PBEsol gives a (10-11) slab of Ag2Cu3 (space group #166) (9.4 Å thick) a work function of 4.4 eV.

v2-sregTM predicts that a neutral Mo-on-Hf antisite in Hf2Zr3MoN6 (space group P31m) (36-atom cell) has a density of states within about 0.4 eV of the Fermi level of 0.381 states/eV per atom.

PBEsol gives a (100) slab of CaFe2SiP (with a thickness of about 8 Å) a density of states within about 0.2 eV of the Fermi level of 0.785 states/eV per atom, a spin polarisation near the Fermi level of -34.52 % and a largest spin moment on one atom of 1.606 μB.

MACE-MPA-0 (machine-learned potential) gives a neutral Pu vacancy in PuCl3 (plutonium trichloride) (space group #176) (24-atom host supercell, Cl-rich regime) a formation energy of -1.6 eV.

EV93 gives a Sc-for-Gd substitution in hexagonal gadolinium oxide (substituted fraction x = 1/12) a net spin moment of the cell of 77 μB and a largest spin moment on one atom of 6.752 μB.

r2SCAN predicts that Ti2VGe2 (space group #127) has a volume of 15 Å³/atom.

r2SCAN+D3(BJ) predicts that a N-for-O substitution in K4IrO4 (space group #12) (substituted fraction x = 1/16) has a net spin moment of the cell of 9 μB and a largest spin moment on one atom of 1.354 μB.

PET-MAD-S 1.6 (machine-learned potential) gives the (010) surface of ZrGe (space group Cmcm) (20.1 Å film) a surface energy of 1.3 J/m2.

PBEsol predicts that Zr5C2N3 (space group #139) has a lowest optical phonon at the zone centre (negative if imaginary) of 120.8 cm⁻¹.

PBEsol predicts that Mn2Fe4GeGa (space group #38) has a magnetic moment of 1.2 μB/atom.

PET-MAD-S 1.6 (machine-learned potential) gives the (001) surface of CaTiF6 (space group Fm-3m) (16.5 Å film) a surface energy of 0.4 J/m2.

DD-RSH-CAM predicts that a Cs-for-K substitution in KAcCl4 (space group #123) (substituted fraction x = 1/4) has a calculated widest gap near the Fermi level of 7.779 eV and a calculated gap between filled and empty levels of 7.779 eV.

HSEsol predicts that a Ga-for-In substitution in Pd2InO4 (space group #15) (substituted fraction x = 1/4) has a density of states within about 0.4 eV of the Fermi level of 0.083 states/eV per atom.

r2SCAN gives a Ga-for-Sn substitution (site 3 of 3) in MgLa2Pt3Sn4 (space group #21) (substituted fraction x = 1/12) a density of states within about 0.4 eV of the Fermi level of 0.409 states/eV per atom.

PBEsol gives C substituting for Sn in alpha-Sn (space group Fd-3m) (1 in 32) a density of states within about 0.4 eV of the Fermi level of 0.134 states/eV per atom.

LDA gives a (110) slab of SrBiO2Br (space group #11) (10.8 Å thick) (remark: doubtful: it includes the strain energy of another functional's geometry) a surface energy of 0.5 J/m2.

PBEsol predicts that a (110) slab of TiMo2Al (space group #216) (4.4 Å thick) has a surface energy of 2.3 J/m2.

HSE06 gives Ni substituting for Cu in Sr2Cu2CoO2S2 (space group I4/mmm) (1 in 8) a net spin moment of the cell of 13 μB and a largest spin moment on one atom of 2.590 μB.

r2SCAN gives a Hf-for-Zr substitution in Ba2ZrRhO6 (space group #225) (substituted fraction x = 1/4) a density of states within about 0.4 eV of the Fermi level of 0.362 states/eV per atom, a spin polarisation near the Fermi level of -60.01 %, a net spin moment of the cell of 3.999 μB and a largest spin moment on one atom of 0.590 μB.

r2SCAN predicts that a Sn-for-Ge substitution in Zr3GeO8 (space group #121) (substituted fraction x = 1/4) has a calculated widest gap near the Fermi level of 4.562 eV and a calculated gap between filled and empty levels of 4.562 eV.

PBEsol+D3(BJ) gives a (010) slab of K2Ag2GeSe4 (space group #70) (13.7 Å thick) an ionization potential of 5.0 eV.

HSE06 gives a Pb-for-Sn substitution in kesterite MgCu2SnSe4 (substituted fraction x = 1/4) a calculated gap between filled and empty levels of 0.708 eV.

PBEsol gives the (001) surface of NbGa (space group I41/amd) (4.9 Å film) a surface energy of 1.8 J/m2.

r2SCAN+SOC gives an Au-for-Cd substitution in Cu2CdSiSe4 (space group #31) (substituted fraction x = 1/4) a substitution energy of 1.7 eV.

PBEsol predicts that a (110) slab of BaRu2O8 (space group #12) (9.4 Å thick) has a magnetic moment of 0.2 μB/atom.

HSE06 predicts that a (100) slab of MgZrRh (space group #129) (9.7 Å thick) has a work function of 3.7 eV.

SevenNet-0 (machine-learned potential) predicts that SnHgS2 (space group #2) (remark: doubtful) has a volume of 26 Å³/atom.

PET-MAD-S 1.6 (machine-learned potential) gives ZrPtAl (space group #189) (remark: doubtful: it relaxed to a cell whose proportions differ from the given one's by over 8%) a formation energy of -1.1 eV/atom.

r2SCAN predicts that Ba2SrV2O8 (space group #166) has a lattice constant a of 5.747 Å and a lattice constant c of 21.06 Å.

HSE06 predicts that a (101) slab of Sr2SbBr (space group #141) (11.6 Å thick) has a mean distance to the nearest neighbour of 3.175 Å, a distance between the film's outermost nuclei of 10.08 Å and a shortest distance between two atoms of 3.081 Å.

PBEsol gives In2GaAlNP3 (space group #8) a volume of 20 Å³/atom.

vdW-DF gives an Ir-for-Ru substitution in Y3RuO7 (space group #20) (substituted fraction x = 1/4) (remark: not the ground state; doubtful: it includes the strain energy of another functional's geometry) a substitution energy of 1.0 eV.